r2SCAN+rVV10 predicts that Ba2MgSe3 (Pnma) has a ratio of bulk to shear moduli (K/G) of 1.75, a longitudinal sound velocity of 3.88 km/s, a transverse sound velocity of 2.21 km/s, an average speed of sound of 2.45 km/s, a Θ_D of 234 K and a minimum lattice thermal conductivity of 0.47 W/mK.

HSE predicts that K2BaS12O12 (P2/c, #13) has a calculated E_g (direct) of 3.99 eV and a calculated band gap including spin-orbit coupling of 3.95 eV.

r²SCAN predicts that Ba2Pd6SiP (R-3m, #166) has a n(P 3p) per atom summed over filled states of 3.9 and a band center ε_3p − E_F of occupied P states of -4.29 eV.

r²SCAN gives LaPt2Ge2 (P2_1/c, #14) an average Bader volume of La of 20.9 Å3, an average Bader volume of Pt of 22.7 Å3 and an average Bader volume of Ge of 15.6 Å3.

r2SCAN shifted to the HSE06 gap+SOC predicts that Cs2Pb3Br8 (C2/m, #12) has a 589 nm refractive index along an indicatrix axis inclined at 3° to a of 2.01, a refractive index at 589 nm nearly normal to the ab plane of 2.04 and a real part of the refractive index for E ∥ b at 589 nm of 2.04.

r²SCAN predicts that Ga6Sn (P4/nbm) has a n(Ga 4s) per atom summed over filled states of 1.1, a band center ε_4s − E_F of occupied Ga states of -5.79 eV, a n(Ga 4p) per atom summed over filled states of 1.9, a band center ε_4p − E_F of occupied Ga states of -4.07 eV, a n(Sn 5s) per atom summed over filled states of 1.6 and a band center ε_5s − E_F of occupied Sn states of -6.06 eV.

r2SCAN+rVV10 gives AuSb3 (Cmmm) a hyperbolic bandwidth of 0.00 eV and an absorptive part ε_2 of the interband dielectric function averaged from 800 to 2500 nm of 70.

r²SCAN predicts that Heusler Rh2MnSn (Fm-3m) has a logarithmic volume derivative of the magnetic moment of 0.24 and a bulk modulus of 186 GPa.

r2SCAN+rVV10 predicts that SrLa5Te8 (I-4, #82) has a band center ε_5p − E_F of occupied Te states of -3.78 eV.

r²SCAN gives Ca5Ge2As6 (Pbam) a ⟨q_Bader⟩(Ca) of 1.43 e, a ⟨q_Bader⟩(Ge) of 0.34 e and a ⟨q_Bader⟩(As) of -1.31 e.

r²SCAN predicts that Y8AuIn3 (P6_3mc, #186) has a principal component of the electric field gradient at the indium site of -4.95 ×10²¹ V/m², a η_Q(In) of 0.79, a magnitude of the In quadrupole coupling constant of 92.5 MHz and a highest In NQR frequency of 14.6 MHz.

r2SCAN+rVV10 gives SiOF2 (Pbcm) a conduction-band density-of-states effective mass of 0.57 mₑ, a N_C (300 K) of 1.1e+19 cm^-3, an energy distance from the lowest conduction band to the next of 2.53 eV, a hole effective mass of 2.5 mₑ, a hole density-of-states effective mass of 6.3 mₑ and a valence-band effective DOS at 300 K of 3.9e+20 cm^-3.

r²SCAN gives BaAu11 (I4_1/amd, #141) a principal component of the electric field gradient at the barium site of 3.46 ×10²¹ V/m², a η_Q(Ba) of 0.00, a magnitude of the Ba quadrupole coupling constant of 19.7 MHz and a highest Ba NQR frequency of 9.86 MHz.

r²SCAN predicts that La2AlGe3 (Pmm2, #25) has a real part of the dielectric function at 633 nm of -8.8 and an imaginary permittivity ε″ at 633 nm of 15.

r2SCAN+U predicts that FeTa3(PO4)6 (R3, #146) has a nearest-neighbour P–O distance of 1.49 angstrom, a nearest-neighbour Ta–O distance of 1.94 angstrom and a nearest-neighbour Fe–O distance of 1.98 angstrom.

r²SCAN gives Hf6NS (R-3, #148) a formation energy from the elements of -0.89 eV per atom.

r²SCAN gives La2SbO5F (P21/c) a calculated E_g (direct) of 4.62 eV and a calculated band gap including spin-orbit coupling of 4.57 eV.

r2SCAN+SOC predicts that AuO (P2_1/c, #14) has a spin-orbit-induced spin splitting in the valence band of 0.00 meV, a valence-band spin-splitting strength α_v of 0.00 eV Å, a conduction-band spin splitting of 0.00 meV and a SOC-induced spin-splitting parameter α (conduction band) of 0.00 eV Å.

r2SCAN+rVV10 gives AgAsSe3F6 (C2/m, #12) a hole effective mass m_h* normal to the (001) plane of 1.7 mₑ, a m*_h,b of 9.5 mₑ and an effective hole mass parallel to a of 21 mₑ.

r2SCAN+rVV10 gives Rb2NdTbS4 (P2/m, #10) (remark: 4f levels left out) a calculated E_g of 2.53 eV.

r²SCAN gives Cd2P3I (C2/c) a ratio of bulk to shear moduli (K/G) of 1.80, a longitudinal sound velocity of 4.22 km/s, a transverse sound velocity of 2.38 km/s, an average speed of sound of 2.65 km/s, a Θ_D of 273 K and a minimum lattice thermal conductivity of 0.60 W/mK.

r²SCAN gives Zr3Ti3CoSe2 (P-62m) a mean atomic volume of 17.3 Å³ per atom.

r²SCAN predicts that HfOsBe4 (F-43m, #216) has a calculated E_g of 0.28 eV.

r2SCAN+rVV10 gives YPS4 (P-1, #2) an average electron effective mass of 1.00 mₑ.